Q: What does HSE06 hybrid DFT give for Na_Ti in tetragonal perovskite BaTiO3 (remark: the perfect host is probably unstable at 0 K)?
A: The magnitude of the Na displacement from its lattice site for defect charge +1 is 0.11 Å.

Task: estimate the DD-RSH-CAM result for Na_Mg in MgO.
Answer: magnitude of the Na displacement from its lattice site for defect charge +1 0.01 Å

Q: What does HSE06 hybrid DFT give for Na on Zr's site in HfZrO4 in Cmmm?
A: The magnitude of the Na displacement from its lattice site for defect charge +1 is 0.27 Å.